First-principles data

Q: What does PET-OMAD-S (machine-learned potential) give for trigonal InAl$_5$N$_6$ (P31m) (ε$_{biax}$ = -1.5% in the (0001) plane)?
A: The energy relative to the unstrained structure is 6.383 meV atom⁻¹ and the direction-averaged in-plane stress σ$_{ip}$ (positive for tension) is -6.226 GPa.

Q: What does RPBE give for rock-salt silver(I) chloride (ε$_{biax}$ = +3% in the (110) plane)?
A: The calculated energy band gap is 1.04 eV.
In experiments on unstrained AgCl (Fm-3m), the band gap is 3.25 eV.

Task: estimate the DFT (PBE) result for monoclinic SnSi$_2$O$_6$ (C2) (with the lattice vectors of Si$_2$GeO$_6$).
Answer: calculated energy band gap 3.30 eV

Q: What does DFT-LDA give for hexagonal MoW$_3$S$_8$ (P-6m2)?
A: The mean atomic volume is 17.0 A^3/atom.